| crystal | space group | functional | computed least direct gap [eV] |
|---|---|---|---|
| Gd3Fe5O12 | Ia-3d | HSE06 | 3.23 |